Computed values

r2SCAN gives a Zn atom (neighbours O at 2.00, 2.09, 2.09 and 2.17 Å; H at 1.71 Å; nearest metal In at 3.01 Å; 1.71 Å from the defect) at an O vacancy holding two H (charge 0; as two H on metals; the missing O was bonded to 2 Ga and 1 Zn; nearest metals Ga at 1.9 Å, Zn at 2.1 Å, Ga at 2.5 Å, Ga at 3.1 Å and Zn at 3.4 Å) in a-InGaZnO₄ (remark: such values missed their lab check; a learned potential made the glass) a quadrupole coupling C_Q of ⁶⁷Zn of 14.7 MHz and a field-gradient asymmetry η of 0.76.